First-principles data

We ran PET-OMAD-S (machine-learned potential) on tetragonal WMoS6 (P4mm, tetragonal) and found that its volume is 28.4 Å³ per atom.
We ran PW91 on a 2D sheet of bismuth triiodide (BiI3) and found that its lowest optical phonon at the zone centre (negative if imaginary) is 26.33 cm⁻¹.
We ran SevenNet-l3i5 (machine-learned potential) on tetragonal FeYAsS (P4/nmm, tetragonal) (remark: doubtful: it relaxed to a cell whose proportions differ from the given one's by over 8%) and found that its bulk modulus is 78 GPa.
When cubic NbCr3Ni2C (Fd-3m, cubic) is calculated with PBE, the formation energy is 0.04 eV per atom.
We ran MACE-MPA-0 (machine-learned potential) on antiperovskite ZnCNi3 (remark: without LO-TO splitting) and found that its highest zone-center phonon frequency is 531 cm⁻¹.
When La2CdSnO6 (P21/c) (+1.2% shear strain between [100] and [010]) is calculated with PBEsol (remark: doubtful), the hole mass (harmonic mean over directions) is 1.030 m_e.
We ran LAK on rhombohedral ZrTiN2 (R-3m, rhombohedral) ((0001) biaxial strain, ε∥ = +2%, ε⊥ = 0) and found that its density of states within about 0.2 eV of the Fermi level is 0.389 states/eV per atom.
We ran PBE on Ti2CSn MAX phase and found that its density of states within about 0.2 eV of the Fermi level is 0.453 states/eV per atom.
When GaAlBN3 (P3m1) (at 1.5 GPa) is calculated with GLLB-SC, the mean electron effective mass is 0.36 electron masses.
We ran r2SCAN+rVV10 on rhombohedral Rh2Pt (R32, rhombohedral) and found that its calculated band gap is 0.00 eV.
We ran r²SCAN on tetragonal Ge5SiN8 (I-4, tetragonal) (+6.75% shear, axes [100] and [001]) and found that its static dielectric constant is 10.8.
We ran PBE on tetragonal lanthanum oxychloride (P4/nmm, tetragonal) (-1.5% biaxial strain parallel to (001)) (remark: without LO-TO splitting) and found that its highest zone-center phonon frequency is 460 cm⁻¹.
We ran LDA on a 2D sheet of tantalum disulfide (TaS2) and found that its work function is 5.25 eV.
When hexagonal Ru2Ga (P63/mmc, hexagonal) is calculated with LDA (remark: doubtful: it includes the strain energy of another functional's geometry), the formation energy is 0.10 eV per atom.
We ran SevenNet-0 (machine-learned potential) on β-zirconium molybdate (uniaxial [100] strain of -1%) and found that its energy relative to the unstrained cell is 0.329 meV/atom and its uniaxial stress, positive in tension is -0.736 GPa.
When monoclinic lanthanum yttrium oxide (LaYO3) (C2/m, monoclinic) ((001) biaxial strain, ε∥ = -3%, ε⊥ = 0) is calculated with PBEsol, the mean electron effective mass is 1.19 electron masses.
We ran PBE on alpha-quartz silica (P3121, trigonal) ((0001) biaxial strain, ε∥ = -1.5%, ε⊥ = 0) and found that its lowest optical phonon at the zone centre (negative if imaginary) is 122.7 cm⁻¹.
We ran PET-OMat-S (machine-learned potential) on orthorhombic RuMo3Si8 (Cmmm, orthorhombic) (uniaxial [010] strain of +2%) and found that its volume is 15.5 Å³ per atom.
We ran RPBE on tetragonal La2Rh2In (P4/mbm, tetragonal) and found that its calculated band gap is 0.00 eV.
We ran r²SCAN on Ge3SiO8 (P2) (+1% biaxial strain in the (001) plane, other dimensions held) and found that its energy relative to the unstrained cell is 3.038 meV/atom and its mean in-plane stress, positive in tension is 6.055 GPa.
When CoB2GeO6 (R-3) is calculated with PBE+U, the calculated gap between filled and empty bands at the mesh's k-points, which can be wider than the band gap (0 if under 0.1 eV) is 3.29 eV.
When gamma-cobalt orthosilicate (+1% biaxial strain parallel to (001)) is calculated with BLYP, the net magnetic moment is 0.86 μB per atom.
We ran WC on rhombohedral GaIn3O6 (R3, rhombohedral) (remark: doubtful) and found that its hole mass (harmonic mean over directions) is 1.642 m_e.
When TiVO4 (Pnc2) (-1% uniaxial strain along [001]) is calculated with r²SCAN, the volume is 9.9 Å³ per atom.